First-principles data

zinc-blende ZnS(110) slab bearing two intact H2S, one SH and one H for every three surface Zn atoms, band of the S-H stretch of weakly hydrogen-bonded SH2 bonded to Zn (the 2nd highest in wavenumber of 4 such; one mode per cell), 1.2 nm² per periodic cell; rev-vdW-DF2; harmonic vibrational frequency: 2314 cm⁻¹
(101)-oriented alpha-cristobalite SiO2 with 4.9 Q3 Si-OH surface sites per nm², loss peak (mostly the antisymmetric Si-O stretch of O bonded to two Si) in the infrared difference spectrum (after less before, reacting groups only, field normal to the surface, 20 cm-1 line width) of the step O-SiMe3* + Al2Me6 → O-Al2Me5* + SiMe4 (earlier: SiMe3(NMe2) binds at O-H and loses NMe2 as HNMe2), 1.6 nm² per periodic cell; r2SCAN+rVV10 (remark: such values missed their lab check in r2SCAN+rVV10; the product may have lower forms); harmonic vibrational frequency: 1084 cm⁻¹
wurtzite GaN (space group P63mc), Mn on Ga's site next to Si on Ga's site, charge +1, Cs symmetry, local vibrational mode: the highest of 8, mainly a stretch of N-Si; PBEsol at r2SCAN's lattice; harmonic frequency: 780 cm⁻¹
(2×1)-reconstructed Si(100) surface with each dimer capped by one OH and one H and all OH on the same side of the row, band of the Mo-O stretch of O bonded to Mo and Si (mixed with the Si-O stretch of O bonded to Mo and Si; one mode per cell) at the reacting site after the step O-H* + MoO2Cl2 → O-MoO2Cl* + HCl, 1.2 nm² per periodic cell; r2SCAN+rVV10 (remark: the product may have lower forms); harmonic vibrational frequency: 554 cm⁻¹; vibrational wavenumber in the harmonic approximation with hydrogen exchanged for deuterium: 554 cm⁻¹
HZO (space group Pc), La-H pair (La_Zr–H_i), polar orthorhombic phase, Hf and Zr in alternate (001) planes, charge -2, C1 symmetry, local vibrational mode: the 2nd highest of 3; PBEsol at r2SCAN's lattice; harmonic wavenumber for a supercell of 96 lattice sites with single-k-point sampling: 1167 cm⁻¹
tetragonal strontium titanate (space group I4/mcm), Mg-H pair (Mg_Ti–H_i), charge -1, Cs symmetry, local vibrational mode: the 3rd highest of 3, a bend or wag of H across its bond to O; HSE06 at r2SCAN's lattice (remark: the perfect host has unstable modes in r2SCAN); harmonic frequency: 979 cm⁻¹
hexagonal lanthanum oxide (space group P-3m1), H-H pair (H_i–H_i), charge 0, C2h symmetry, local vibrational mode: the 3rd highest of 4, mainly a rattling of the whole H2 molecule; DFT (r2SCAN); harmonic frequency: 720 cm⁻¹
fluorinated monoclinic ZrO2(-111), with 18.0 F per nm², band of the Zr-F stretch of F bonded to two Zr (mixed with the antisymmetric Zr-F stretch of F bonded to three Zr; the higher in wavenumber of 2 such; 8 modes per cell), 1.3 nm² per periodic cell; r2SCAN+rVV10 (remark: such values missed their lab check in r2SCAN+rVV10; less sure, as it couples to atoms that were held); harmonic vibrational frequency (intensity-weighted average): 538 cm⁻¹